According to rev-vdW-DF2, the reaction Al(CH3)3* + CuCl* → Al(CH3)3Cl* + Cu* on Al-terminated θ-CuAl2(001) has a dTS(Cu-Cl), breaking bond of 3.05 angstrom, a TS Al···Cl distance (bond formation) of 2.99 angstrom, a magnitude of the TS imaginary frequency with the slab atoms held fixed of 82 cm^-1, a net QTAIM charge on the adsorbate in the transition state of -1.24 e and a ZPE correction to Ea,fwd of 0.02 eV.